Calculated properties

We ran r2SCAN on PdCo$_{3}$B$_{2}$ [Fmm2] (spin polarization neglected) (remark: doubtful: it includes the strain energy of another functional's geometry) and found that its energy difference ΔE relative to the calculation started from ferromagnetic (FM) order is 240.1 meV per Co atom.

When hexagonal close-packed La is calculated with r2SCAN (remark: without LO-TO splitting), the ω$_{max}$(Γ) is 59 cm^-1.